EAM (force field) gives Ta4WMo3 (C2/m) an isotropic aggregate V_S of 2.478 km s⁻¹ and a θ_D from the mean sound velocity of 323.0 K.